Simulation summary

Crystal, Space group, Theory, Result
monoclinic MoO(PO4), "Cc, no. 9", r2SCAN+U, "highest longitudinal piezoelectric charge constant 19.9 pC/N; piezoelectric coefficient e33 along the direction of its maximum 1.92 C/m²; maximum effective transverse piezoelectric coefficient e31,f 1.40 C/m²; hydrostatic piezoelectric coefficient dh 10.4 pC/N; maximum shear-mode piezoelectric charge coefficient 19.6 pC/N"
orthorhombic Gd3GaO6, "Cmc21, no. 36", r²SCAN, "highest longitudinal piezoelectric charge constant 2.5 pC/N; piezoelectric coefficient e33 along the direction of its maximum 0.25 C/m²; maximum effective transverse piezoelectric coefficient e31,f 0.35 C/m²; hydrostatic piezoelectric coefficient dh 0.448 pC/N; lowest eigenvalue of the piezoelectric strain tensor d_3jk (field along polar axis 3) -1.2 pC/N; maximum shear-mode piezoelectric charge coefficient 6.0 pC/N"
SrBiMnFeO6, R3, r2SCAN+U, "highest longitudinal piezoelectric charge constant 13.7 pC/N; piezoelectric coefficient e33 along the direction of its maximum 2.65 C/m²; maximum effective transverse piezoelectric coefficient e31,f 1.99 C/m²; hydrostatic piezoelectric coefficient dh 11.0 pC/N; lowest eigenvalue of the piezoelectric strain tensor d_3jk (field along polar axis 3) 1.0 pC/N; maximum shear-mode piezoelectric charge coefficient 25.0 pC/N"
monoclinic Na2MnSiO4, "Pc, no. 7", r²SCAN, "highest longitudinal piezoelectric charge constant 13.2 pC/N; piezoelectric coefficient e33 along the direction of its maximum 0.82 C/m²; maximum effective transverse piezoelectric coefficient e31,f 0.88 C/m²; hydrostatic piezoelectric coefficient dh 1.3 pC/N; maximum shear-mode piezoelectric charge coefficient 19.2 pC/N"
triclinic Li4Mn3Fe(BO3)4, "P1, no. 1", r2SCAN+U, "highest longitudinal piezoelectric charge constant 5.8 pC/N; piezoelectric coefficient e33 along the direction of its maximum 0.29 C/m²; maximum effective transverse piezoelectric coefficient e31,f 0.66 C/m²; hydrostatic piezoelectric coefficient dh 1.0 pC/N; maximum shear-mode piezoelectric charge coefficient 8.08 pC/N"
orthorhombic NaO3, "Imm2, no. 44", r2SCAN+U, "highest longitudinal piezoelectric charge constant 20.5 pC/N; piezoelectric coefficient e33 along the direction of its maximum 0.45 C/m²; maximum effective transverse piezoelectric coefficient e31,f 0.50 C/m²; hydrostatic piezoelectric coefficient dh 4.2 pC/N; lowest eigenvalue of the piezoelectric strain tensor d_3jk (field along polar axis 3) -12.5 pC/N; maximum shear-mode piezoelectric charge coefficient 30.4 pC/N"
monoclinic Na2CoGeO4, "Pc, no. 7", r2SCAN+U, "highest longitudinal piezoelectric charge constant 18.1 pC/N; piezoelectric coefficient e33 along the direction of its maximum 0.93 C/m²; maximum effective transverse piezoelectric coefficient e31,f 1.09 C/m²; hydrostatic piezoelectric coefficient dh 4.3 pC/N; maximum shear-mode piezoelectric charge coefficient 26.7 pC/N"
tetragonal Ca2CoSi2O7, "P-421m, no. 113", r2SCAN+U, "highest longitudinal piezoelectric charge constant 2.3 pC/N; piezoelectric coefficient e33 along the direction of its maximum 0.09 C/m²; maximum effective transverse piezoelectric coefficient e31,f 0.23 C/m²; hydrostatic piezoelectric coefficient dh 0.0 pC/N; maximum shear-mode piezoelectric charge coefficient 7.0 pC/N"
orthorhombic Gd3GaS6, "Cmc21, no. 36", r²SCAN, "highest longitudinal piezoelectric charge constant 1.4 pC/N; piezoelectric coefficient e33 along the direction of its maximum 0.09 C/m²; maximum effective transverse piezoelectric coefficient e31,f 0.22 C/m²; hydrostatic piezoelectric coefficient dh 1.2 pC/N; lowest eigenvalue of the piezoelectric strain tensor d_3jk (field along polar axis 3) -1.37 pC/N; maximum shear-mode piezoelectric charge coefficient 2.9 pC/N"
triclinic Fe7Ti5O18, "P1, no. 1", r2SCAN+U+rVV10, "highest longitudinal piezoelectric charge constant 2.92 pC/N; piezoelectric coefficient e33 along the direction of its maximum 0.48 C/m²; maximum effective transverse piezoelectric coefficient e31,f 0.45 C/m²; hydrostatic piezoelectric coefficient dh 1.0 pC/N; maximum shear-mode piezoelectric charge coefficient 6.2 pC/N"
orthorhombic KCaV2F9, "C2221, no. 20", r2SCAN+U, "highest longitudinal piezoelectric charge constant 0.96 pC/N; piezoelectric coefficient e33 along the direction of its maximum 0.03 C/m²; maximum effective transverse piezoelectric coefficient e31,f 0.12 C/m²; hydrostatic piezoelectric coefficient dh 0.0 pC/N"